{"formula": "SO3", "sg": "P21/c", "case": "+2.25% biaxial strain in the (001) plane", "xc": "r2SCAN+D3(BJ)", "lowest optical phonon at the zone centre (negative if imaginary) [cm⁻¹]": 44.84}
{"formula": "CaAg₂Sn₂", "sg": "Fmmm, no. 69", "xc": "HSE", "volume [Å³ per atom]": 25}
{"formula": "BaLu2O4", "sg": "Fd-3m", "xc": "WC", "calculated smallest direct gap [eV]": 3.111}
{"formula": "Ga₃Al₂As₄Sb", "sg": "R3m, no. 160", "xc": "PBEsol+D3(BJ)", "remark": "doubtful: it includes the strain energy of another functional's geometry", "formation energy [eV per atom]": -0.2}